La2Ag4Ga3Al (P-4m2); r²SCAN; L* 80; CIE 1976 a* coordinate 0.00; b* coordinate in CIELAB colour space 7; CIELAB chroma 7
Ti5VC6 (C2/m); r²SCAN; L* 75; CIE 1976 a* coordinate 1; b* coordinate in CIELAB colour space -3; CIELAB chroma 3
Ca3ZnGa3Ge2 (P-62m); r²SCAN; L* 84; CIE 1976 a* coordinate -2; b* coordinate in CIELAB colour space 4; CIELAB chroma 4
Ru2TaIn (P4/mmm); r²SCAN; L* 78; CIE 1976 a* coordinate -2; b* coordinate in CIELAB colour space -1; CIELAB chroma 2
W2MoCoB3 (Cmcm); r²SCAN; L* 81; CIE 1976 a* coordinate -1; b* coordinate in CIELAB colour space 5; CIELAB chroma 5
MgCo4Sn6 (I-42m); r²SCAN; L* 75; CIE 1976 a* coordinate 0.00; b* coordinate in CIELAB colour space 0.00; CIELAB chroma 0.00
HfTiCSb (P63mc); r²SCAN; L* 78; CIE 1976 a* coordinate 0.00; b* coordinate in CIELAB colour space 13; CIELAB chroma 13
Ti2Pd2Cu2InGa (P-4m2); r²SCAN; L* 70; CIE 1976 a* coordinate 5; b* coordinate in CIELAB colour space -3; CIELAB chroma 6
FeB-type YPt; r²SCAN; L* 71; CIE 1976 a* coordinate 1; b* coordinate in CIELAB colour space -6; CIELAB chroma 6
Sc4AsTe2S (P2/m); r²SCAN; L* 63; CIE 1976 a* coordinate 5; b* coordinate in CIELAB colour space 6; CIELAB chroma 8
BaPd3As (P4/nmm); r²SCAN; L* 75; CIE 1976 a* coordinate -1; b* coordinate in CIELAB colour space 11; CIELAB chroma 11
Y4AgSeS2 (P2/m); r²SCAN; L* 74; CIE 1976 a* coordinate -3; b* coordinate in CIELAB colour space 11; CIELAB chroma 11
SrLa3Se4 (Cmmm); r²SCAN+rVV10; L* 53; CIE 1976 a* coordinate -9; b* coordinate in CIELAB colour space 31; CIELAB chroma 32
Ba2NiAsN (P4/mmm); r²SCAN; L* 71; CIE 1976 a* coordinate -2; b* coordinate in CIELAB colour space 13; CIELAB chroma 13
Ti3Ru4Al (Pmmm); r²SCAN; L* 80; CIE 1976 a* coordinate 0.00; b* coordinate in CIELAB colour space -2; CIELAB chroma 2
Zr2GaP (Cmcm); r²SCAN; L* 73; CIE 1976 a* coordinate -2; b* coordinate in CIELAB colour space 0.00; CIELAB chroma 2
Y5Sb4Te (Immm); r²SCAN+rVV10; L* 68; CIE 1976 a* coordinate -2; b* coordinate in CIELAB colour space 1; CIELAB chroma 2
Ra5HO4 (C2/m); r²SCAN; L* 28; CIE 1976 a* coordinate -5; b* coordinate in CIELAB colour space -13; CIELAB chroma 14
La2Pt2Cu (C2/m); r²SCAN; L* 73; CIE 1976 a* coordinate 1; b* coordinate in CIELAB colour space 1; CIELAB chroma 2
ZrF (R-3m); r²SCAN+rVV10; L* 64; CIE 1976 a* coordinate 6; b* coordinate in CIELAB colour space -7; CIELAB chroma 9
YCuSn (Pnma); r²SCAN; L* 74; CIE 1976 a* coordinate 2; b* coordinate in CIELAB colour space 5; CIELAB chroma 6
Hf4Ir5Zn (P4/mmm); r²SCAN; L* 71; CIE 1976 a* coordinate 4; b* coordinate in CIELAB colour space 0.00; CIELAB chroma 4
Pd2CuZn3Al3 (P-62m); r²SCAN; L* 84; CIE 1976 a* coordinate 1; b* coordinate in CIELAB colour space 1; CIELAB chroma 2
Sr2Au4Zn3Si (P-4m2); r²SCAN; L* 87; CIE 1976 a* coordinate -2; b* coordinate in CIELAB colour space 0.00; CIELAB chroma 2
Cs2NaAu2 (C2/c); r²SCAN; L* 55; CIE 1976 a* coordinate 9; b* coordinate in CIELAB colour space 0.00; CIELAB chroma 9
PdCuAuAl (F-43m); r²SCAN; L* 84; CIE 1976 a* coordinate 4; b* coordinate in CIELAB colour space 18; CIELAB chroma 19
Ti9C2N4 (P-3c1); r²SCAN; L* 75; CIE 1976 a* coordinate 2; b* coordinate in CIELAB colour space 5; CIELAB chroma 5
SrMnAgP (P4/nmm); r²SCAN; L* 65; CIE 1976 a* coordinate 2; b* coordinate in CIELAB colour space -2; CIELAB chroma 3
Pt5InTe (P4/mmm); r²SCAN; L* 85; CIE 1976 a* coordinate -2; b* coordinate in CIELAB colour space 8; CIELAB chroma 8
Ba2Ag4ZnIn3 (P-4m2); r²SCAN; L* 86; CIE 1976 a* coordinate -4; b* coordinate in CIELAB colour space 5; CIELAB chroma 7
BaPt4Au8 (I4/mmm); r²SCAN; L* 76; CIE 1976 a* coordinate 1; b* coordinate in CIELAB colour space 4; CIELAB chroma 4
ScCuSi (Pnma); r²SCAN; L* 76; CIE 1976 a* coordinate -1; b* coordinate in CIELAB colour space 5; CIELAB chroma 5